Ca₃V₂O₇ (I4/mmm) was studied in PBEsol, where its D(E) averaged from about 0.4 eV below to about 0.4 eV above EF equals 0.287 states/eV per atom.
Within HISS, CaIn₂SnBi₂ (Pmc2₁) is found to have a D(E) averaged from about 0.4 eV below to about 0.4 eV above EF of 0.337 states/eV per atom.
Within vdW-DF, La3Ir8In (R3m) is found to have a D(E) averaged from about 0.4 eV below to about 0.4 eV above EF of 0.952 states/eV per atom.
Zr₅Te₆ (P-3m1) was studied in OFR2, where its D(E) averaged from about 0.4 eV below to about 0.4 eV above EF equals 0.605 states/eV per atom.
ScMnRh₂ (P4/mmm) was studied in PBEsol, where its D(E) averaged from about 0.4 eV below to about 0.4 eV above EF equals 0.512 states/eV per atom, its DOS spin polarization near EF equals 45.40 % and its maximum local spin moment equals 3.663 μ_B.
ZrNiSi (Imm2) was studied in optB88-vdW, where its D(E) averaged from about 0.4 eV below to about 0.4 eV above EF equals 0.591 states/eV per atom.
C-site Ge in Sc₂C (P-3m1) (11.1% Ge) was studied in PBEsol, where its D(E) averaged from about 0.4 eV below to about 0.4 eV above EF equals 0.851 states/eV per atom.
Within WC, Cr substituting for Mn in HfMnPd6 (P63/mmc) (25% Cr) is found to have a D(E) averaged from about 0.4 eV below to about 0.4 eV above EF of 0.688 states/eV per atom, a DOS spin polarization near EF of 18.69 %, a M_tot per cell of 14.31 μ_B and a maximum local spin moment of 3.803 μ_B.
Mg₇Y₃Ru (P6₃/mmc) was studied in BLYP, where its D(E) averaged from about 0.4 eV below to about 0.4 eV above EF equals 0.667 states/eV per atom.
Within BEEF-vdW, Ir₃Pd₅ (Cmmm) is found to have a D(E) averaged from about 0.4 eV below to about 0.4 eV above EF of 1.365 states/eV per atom.
Within PBEsol, a neutral missing Ca atom in Ca₂Sc₂Sb₂P (I4/mmm) (35-atom cell) is found to have a D(E) averaged from about 0.4 eV below to about 0.4 eV above EF of 0.518 states/eV per atom.
Within r2SCAN-L, Nb₆PtAl (Pm-3) is found to have a D(E) averaged from about 0.4 eV below to about 0.4 eV above EF of 1.185 states/eV per atom.
Al-site Ga in UCoAl (P-62m) (1 in 9) was studied in r2SCAN (remark: doubtful), where its D(E) averaged from about 0.4 eV below to about 0.4 eV above EF equals 0.988 states/eV per atom, its DOS spin polarization near EF equals 37.40 %, its M_tot per cell equals 15.03 μ_B and its maximum local spin moment equals 1.809 μ_B.
Ti₆ZnBi (Pm-3) was studied in optPBE-vdW, where its D(E) averaged from about 0.4 eV below to about 0.4 eV above EF equals 1.439 states/eV per atom.
Within PBEsol, HfGaAlTl (F222) is found to have a D(E) averaged from about 0.4 eV below to about 0.4 eV above EF of 0.286 states/eV per atom and a ΔH_mix relative to HfGaAl₂ (I4/mmm) and HfGaTl₂ (I4/mmm) of 5.278 meV per atom.
Within MS-B86bl, a neutral missing Nb atom (site 1 of 2) in ZrNb₂N₃ (R32) (48-atom cell) is found to have a D(E) averaged from about 0.4 eV below to about 0.4 eV above EF of 0.354 states/eV per atom.
Within PBEsol, Mo substituting for V in A15 V3Pd (Pm-3n) (4.17% Mo) is found to have a D(E) averaged from about 0.4 eV below to about 0.4 eV above EF of 1.326 states/eV per atom.
Within r2SCAN, BaAgIn₆ (P4/mmm) is found to have a D(E) averaged from about 0.4 eV below to about 0.4 eV above EF of 0.316 states/eV per atom.
Within HSEsol, Ta₅Si₃ (Fmmm) is found to have a D(E) averaged from about 0.4 eV below to about 0.4 eV above EF of 0.281 states/eV per atom.
Ga-site In (4-fold site) in Ca₂Ir₄Ga₃Al (P-4m2) (1 in 12) was studied in GAM, where its D(E) averaged from about 0.4 eV below to about 0.4 eV above EF equals 0.407 states/eV per atom.
Au₂Ga₂Sn (P6₃/mmc) was studied in BLYP, where its D(E) averaged from about 0.4 eV below to about 0.4 eV above EF equals 0.347 states/eV per atom.
Mg-site Sn (site 2 of 3) in Mg₇In (P-6m2) (2.38% Sn) was studied in HSE06, where its D(E) averaged from about 0.4 eV below to about 0.4 eV above EF equals 0.368 states/eV per atom.
Cd substituting for Zn (next to 4 Au and 4 Zn) in ZrAuZn2 (F-43m) (1 in 16) was studied in BEEF-vdW, where its D(E) averaged from about 0.4 eV below to about 0.4 eV above EF equals 0.362 states/eV per atom.
Within r2SCAN+D3(BJ)-ATM, a neutral missing Pd atom (site 4 of 4) in Ca₃MgPd₈ (Cm) (36-atom cell) is found to have a D(E) averaged from about 0.4 eV below to about 0.4 eV above EF of 0.482 states/eV per atom.
Cl substituting for O (site 1 of 2) in Ba2SrFeO6 (I4/m) (1 in 24) was studied in HSE06 (remark: doubtful: the cell isn't fully relaxed), where its D(E) averaged from about 0.4 eV below to about 0.4 eV above EF equals 0.022 states/eV per atom, its DOS spin polarization near EF equals -96.36 %, its M_tot per cell equals 15 μ_B and its maximum local spin moment equals 2.663 μ_B.
A neutral Al vacancy (7-fold site) in YPd4Al3 (R-3m) (32-atom cell) was studied in r2SCAN, where its D(E) averaged from about 0.4 eV below to about 0.4 eV above EF equals 0.413 states/eV per atom.
Within AM05, neutral N at an interstitial site in BaCa (R-3m) (32-atom cell) is found to have a D(E) averaged from about 0.4 eV below to about 0.4 eV above EF of 1.246 states/eV per atom.
V₁₁Cr (Cmmm) was studied in HSE06, where its D(E) averaged from about 0.4 eV below to about 0.4 eV above EF equals 1.200 states/eV per atom.
A neutral Br-on-Au antisite in K2AuBr4 (P4/mmm) (28-atom cell) was studied in OFR2, where its D(E) averaged from about 0.4 eV below to about 0.4 eV above EF equals 0.328 states/eV per atom.
Within HSE06, TiCr₃CuTe₈ (R3m) is found to have a D(E) averaged from about 0.4 eV below to about 0.4 eV above EF of 0.288 states/eV per atom, a DOS spin polarization near EF of 14.65 %, a maximum local spin moment of 3.349 μ_B and a ΔH_mix relative to Ti₄CuTe₈ (F-43m) and Cr₄CuTe₈ (F-43m) of -14.26 meV per atom.
YbPd (Pm-3m) was studied in TASK, where its D(E) averaged from about 0.4 eV below to about 0.4 eV above EF equals 0.305 states/eV per atom.
Within r2SCAN+SOC, a neutral Au vacancy (5-fold site) in La2Au3AgAl4 (P-4m2) (30-atom cell) is found to have a D(E) averaged from about 0.4 eV below to about 0.4 eV above EF of 0.530 states/eV per atom.